Crystal; Symmetry; System; Theory; Remark; Result; experiment
MoF6 adsorbed on bare Al(111); -; coverage 0.91 per nm², intact; r²SCAN+rVV10; at best metastable, as a reacted form is lower in r2SCAN+rVV10; "Φ(with adsorbate) − Φ(without adsorbate) 1.36 eV; absolute value of the Hirshfeld magnetic moment on the adsorbate 1.97 Bohr magnetons"; -
Cl diffusion along the bcc Mo Σ5[001](210) STGB; -; -; PBEsol; the same calculation in r2SCAN missed its lab check; "energy of substitutional Cl relative to the lowest-energy Cl configuration there 0.00 eV; excess energy of interstitial or interstitialcy Cl over the most favorable Cl state there 0.68 eV"; -
a bilayer of GaSe-type Ga2SSe (Se-Ga-Ga-S from the bottom) on SnS2 midway between AbC AbbA and AbC BccB stacking; -; sites lettered from the bottom, anions in capitals, strained to a common lattice; rev-vdW-DF2; not checked against measurements; electrostatic potential difference (vacuum above minus vacuum below) -152.4 mV; -
α-aluminium oxide; -; Pt_{Al} center, charge -2, spin 1/2, about C1 symmetry, nucleus: O with 3 Al at 1.78 to 1.88 Å, 2.54 Å from the atom with the most spin; r²SCAN on HSE06 geometries; this charge is never the stable one; "nuclear quadrupole coupling constant of ¹⁷O 2.48 MHz; Voronoi spin population of the atom 0.051 electrons"; -
h-boron nitride; -; (Al_{B}–O_{N}) defect complex, at the measured lattice, charge 0, spin 1/2, about Cs symmetry, nucleus: N with 2 B at 1.40 to 1.42 Å and 1 Al at 1.78 Å, 3.66 Å from the atom with the most spin, mean of 2 alike; r²SCAN on HSE06 geometries; -; "¹⁴N nuclear quadrupole coupling constant -1.88 MHz; Voronoi spin population of the atom 0.007 electrons"; -
3C-carborundum; F-43m, no. 216; Au_{Si} center, total magnetic moment 3 μB for q = 0 and 2 μB for q = -1; HSE06; the spin is unsure; "generalized coordinate change ΔQ, charge states 0/-1 1.04 amu^½ Å; largest atomic displacement between the 0 and -1 charge states 0.06 Å"; -
uncoated MgO(100) substrate; -; ordered monolayer of the thiol C8H18S (R-SH → RS* + H*, R = octyl, H* on a surface anion); rev-vdW-DF2; "this kind of calculation missed its lab check; at one density or more, protons moved, so the layer isn't quite the equation's product"; surface coverage that minimizes the energy per molecule (out of 3.25, 3.79 and 4.55) 4.55 molecules/nm²; -
one H₂O added to a-Ga-Zn-O (Ga:Zn = 2:1), either as a molecule or as 2 OH; -; mean over near-void sites; HSE06 (relaxed in HSE06); "a learned potential made the glass; not checked against measurements, and a related check on crystals missed"; E(2 OH) − E(intact molecule) -0.23 eV; -
a single Hf adatom at an A step (with a square microfacet) of Ru(0001); -; -; PBEsol; -; "distance to the closest Ru atom at the foot of the step 2.56 Å; q_Bader at the step foot 1.21 e; absolute Hirshfeld spin magnetic moment at the base of the step 0.00 Bohr magnetons"; -
anatase-phase TiO2 with 1 Gd substituted for Ti and 1 H inserted interstitially in a cell of 16 formula units; -; lowest-energy configuration found, zero stress, space group Pm, axes of the ideal anatase cell with a ≤ b; PBEsol; not checked against measurements; "lattice parameter a 3.788 Å; b-axis lattice constant 3.798 Å; lattice constant c 9.772 Å; V_f.u. 35.14 Å³; largest cell-angle deviation Δθ_max from 90° 0.5 deg"; -
tantalum disilicide; P6_222, no. 180; C40 type; PBEsol; -; "lattice parameter a 4.762 Å; lattice constant c 6.559 Å"; a = 4.773, c = 6.552 Å (CrSi2 type)
an As vacancy with added H near the interface of pseudomorphic In0.5Ga0.5As on InP(001); -; 0.8 Å into the In0.5Ga0.5As from interface 1; HSE06; one site in one model; "total spin magnetisation in charge state -2 0.00 Bohr magnetons; shortest interatomic distance from the H atom to a bonded neighbour, Ga, charge state -2 1.582 Å; intrinsic atomic orbital (IAO) partial charge of H in charge state -2 -0.11 e"; -
C diffusion along the coincidence interface of Cu(111) with N-terminated wurtzite AlN(000-1); -; 13:9 supercell match, relative rotation 13.9°, with the strain (-2.2% and -2.2%) applied to AlN; r2SCAN; "this method missed its lab check; an idealized interface; the cell's two interfaces act on each other across the thin layer"; "activation energy for diffusion along [-101] (including any defect formation energy) 0.67 eV; activation energy for diffusion along [1-21] (including any defect formation energy) 0.67 eV; activation energy in the easiest direction minus the bulk value -0.49 eV; activation energy in the easiest direction minus the bulk value, plus the segregation energy -1.07 eV"; -
metallic rhodium; Fm-3m, no. 225; (111) cleavage with Zr replacing Rh atoms at the fracture plane, Zr areal density 4.0 nm⁻², i.e. 1 per 4 in-plane primitive cells, uncharged cell, interlayer spacing 2.19 Å at the cut; r2SCAN; "not checked against measurements; r2SCAN probably overstates the clean faces' magnetism"; "change in the work of rigid separation from the pure host value, per zirconium atom -0.01 eV; maximum traction under rigid separation 32.6 GPa; change in peak cohesive stress (σ_max − σ_max,pure)/σ_max,pure -5.6 %"; -
(100) TiO2/HfO2 SL (anatase); -; 2 and 1 cation planes in turn, stress-free, space group Imma, the ideal anatase cell's axes; PBEsol; "not checked against measurements; functionals give different space groups"; "lattice parameter a 3.837 Å; b-axis lattice constant 3.869 Å; lattice constant c 9.883 Å; V_f.u. 36.68 Å³"; -
amorphous In-Zn-O with In:Zn = 2:1; -; "In atom (with a share of the trapped electrons; neighbours O at 2.04, 2.19 and 2.51 Å; nearest metal In at 2.88 Å; 2.97 Å from the defect) at an O vacancy holding one H (charge -1; as H on metal; the missing O was bonded to 3 In; nearest metals In at 1.8 Å, In at 2.0 Å, In at 3.0 Å, In at 3.5 Å and Zn at 3.5 Å)"; LAK on r²SCAN geometries; "such values missed their lab check, which had only other elements; a learned potential made the glass; it may ionize in a larger cell; metals trap two of the electrons, and in HSE06 such forms are almost never as stable as charge +1; includes a lasting rearrangement of the glass"; "indium-115 quadrupolar coupling C_Q -507 MHz; η_Q 0.79"; -
amorphous In-Ga-Zn-O (In:Ga:Zn = 1:1:2); -; "O atom (bonded to 1 In, 1 Ga and 1 Zn; 3.01 Å from the defect) at an O vacancy holding one H (charge -1; as H on metal; the missing O was bonded to 1 In, 1 Ga and 1 Zn; nearest metals Ga at 1.7 Å, In at 2.2 Å, Zn at 2.4 Å, Zn at 3.1 Å and Zn at 3.2 Å)"; HSE06 on r²SCAN geometries; "such values missed their lab check; a learned potential made the glass; it may ionize in a larger cell; metals trap two of the electrons, and in HSE06 such forms are almost never as stable as charge +1"; ¹⁷O C_Q 5.54 MHz; -
amorphous In-Ga-Zn oxide (In:Ga:Zn = 3:1:1); -; "In atom (bonded to 4 O and 1 H; to 5 O without the defect; 1.86 Å from the defect) at interstitial H (charge -1; as H on metal; nearest metals In at 1.8 Å, In at 1.9 Å, In at 3.1 Å, In at 3.3 Å and Ga at 3.4 Å)"; HSE06 on r²SCAN geometries; "such values missed their lab check, which had only other elements; a learned potential made the glass; usually not the lowest form at this charge"; indium-115 quadrupolar coupling C_Q -223 MHz; -
ZB gallium(III) arsenide; -; (B_{Ga}–Va_{As}) defect complex, charge 0, spin 1/2, about Cs symmetry, nucleus: B with 3 As at 2.06 to 2.07 Å, part of the defect and with the most spin; PBEsol on HSE06 geometries; this charge is never the stable one; "isotropic hyperfine parameter a for ¹¹B 81.6 MHz; ¹¹B anisotropic hyperfine constant b (A∥ = a + 2b) 24.3 MHz; ¹¹B nuclear quadrupole coupling eQV_zz/h 0.62 MHz; Voronoi spin population of the atom 0.478 electrons"; -
amorphous In-Ga-Zn-O (In:Ga:Zn = 1:3:2); -; O atom (neighbours Zn at 1.93 Å (which has 4 O), Zn at 1.98 Å (4 O), Zn at 1.99 Å (4 O), Zn at 2.00 Å (4 O)), non-defective cell, melt-quench realization 7, spectrum broadened by 1 eV, photon energies calibrated using the experimental ZnO peak; r²SCAN with half a core hole; "not checked against measurements; a learned potential made the glass"; "O K-edge absorption cross section at the 1st of 2 peaks 0.93 Mb; O K-edge absorption cross section at the 2nd of 2 peaks 1.55 Mb"; -
B-doped rock-salt MgO with 2 Mg vacancies (4 B for Mg in 16 formula units); -; most stable configuration found, fully relaxed cell, monoclinic Cm, pseudocubic a ≤ b ≤ c, monodomain, constant strain, T = 0 K; PBEsol; "the same calculation in r2SCAN+rVV10 missed its lab check; the rock-salt cell is partly reconstructed; r2SCAN+rVV10 misses the rise in permittivity seen in real (Be,Mg)O films"; "Tr(ε_static)/3 7.84; a-axis static dielectric constant 7.72; static ε_r along b 7.72; zero-frequency relative permittivity for E ∥ c 8.06"; -
SiMe2(NMe2)2 adsorbed on chlorinated rutile TiO2(110), with 2.6 terminal Cl and 2.6 bridging Cl per nm²; -; undissociated, 0.87 molecules/nm²; r²SCAN+rVV10; the gap nearly closes, so it's sensitive to the cell and method; "length of the shortest adsorbate-to-surface H-Ti bond 2.60 Å; largest Si-C bond length change, adsorbed minus free molecule -0.013 Å; largest Si-N bond length change, adsorbed minus free molecule 0.011 Å"; -
cubic gallium(III) phosphide; -; Hf_{i} center, in the most stable geometry along its diffusion pathway; HSE06; not checked against measurements; diagonal component of the isotropic elastic dipole tensor, P_11 = P_22 = P_33 (charge state +4, E_F at VBM, positive for lattice expansion) 19.7 eV; -
Zr substituted for one Ta atom 0.9 Å beneath the N-terminated (10-11) surface of ε-TaN; -; -; RPBE on rescaled rev-vdW-DF2 geometries; the same calculation in rev-vdW-DF2 missed its lab check on pure metals; "E_f(Zr_Ta) with respect to solid Zr and Ta -1.02 eV; seg. energy (ref. like site at depth 3.3 Å, negative favors this site) -0.47 eV"; -
gaseous MnEt(CO)4; -; name: tetracarbonyl(ethyl)manganese; B2GP-PLYP-D3(BJ)//ωB97X-D3(BJ); not checked against measurements; "electron affinity (adiabatic, anion rearranged) 1.97 eV; vertical detachment energy of the isomerized anion 3.06 eV"; -
the gas-phase protolysis CoCl2 + CH3OH → Co(CH3O)Cl + HCl; -; -; collision-limit rate theory on CCSD(T)//ωB97X-D3(BJ); "the same calculation in ωB97M-V missed its lab check on rates; no saddle was found, and the real rate may be far lower; a large T1 diagnostic"; "log10 of the upper-bound bimolecular rate constant in cm³/(molecule·s) at 100 °C (high-pressure limit) -17.0; log10 of the upper-bound bimolecular rate constant in cm³/(molecule·s) at 200 °C (high-pressure limit) -15.2; log10 of the upper-bound bimolecular rate constant in cm³/(molecule·s) at 300 °C (high-pressure limit) -14.0; log10 of the upper-bound bimolecular rate constant in cm³/(molecule·s) at 400 °C (high-pressure limit) -13.2"; -
β-Si3N4(0001) with 6.0 NH2 and 6.0 NH per nm²; -; "C atom (in C5H4F3O2, which has no bond to the surface; bonded to O and 2 C; one of 2 alike) of reacted trifluoroacetylacetone (enol) (split into C5H4F3O2 (with no bond to the surface) and H (on N)), coverage 0.67 per nm²"; HSE06 ΔSCF on r²SCAN+rVV10 geometries; "its lab check passed, but had no case like this; other products may be lower"; binding energy E_b of the carbon 1s level with respect to the vacuum level of the surface without adsorbates (calibrated to one measured line) 291.00 eV; -
amorphous In-Ga-Zn-O (In:Ga:Zn = 1:2:1); -; Zn atom (bonded to 5 O at 1.93 to 2.18 Å), sample 8, generated by quenching, no defect introduced; r2SCAN; "such values missed their lab check; a learned potential made the glass"; "nuclear quadrupole coupling constant C_Q of ⁶⁷Zn -17.4 MHz; η_Q 0.48"; -
nitrogen on the oxygen site near the interface of SiO2 on polar-face Al0.25Ga0.75N; -; 1.2 Å deep in a-SiO2 on N-face Al0.25Ga0.75N (000-1), interface 2, 2 Si neighbours; HISS; "one site in one model; a metastable level in HSE06; the same calculation in HSE06 missed its lab check"; ε(0/-1) − E_VBM, Al0.25Ga0.75N 2.24 eV; -
amorphous In-Ga-O with In:Ga = 1:2; -; O atom (bonded to 3 In at 2.10 to 2.11 Å), sample 6, generated by quenching, no defect introduced; HSE06 on r²SCAN geometries; "such values missed their lab check; a learned potential made the glass"; ¹⁷O C_Q 3.22 MHz; -
hafnon (hafnium orthosilicate); -; Re_{Hf} center; HSE06; "the carriers may be the host's own; a charge may not be stable"; minimum stable charge state -3 e; -
BP (F-43m) with Ge on 1.56% of the P sites (6.7×10²⁰ cm⁻³); -; periodic array of neutral dopants, at the undoped r2SCAN lattice, no spin-orbit coupling; LAK on r²SCAN geometries; not checked against measurements; "Fermi level depth below the valence band maximum (undoped host, rigid-band approximation, same hole concentration) 0.231 eV; DOS at the Fermi level in the rigid-band approximation (undoped host, same hole density) 4.5e+21 per eV per cm³"; -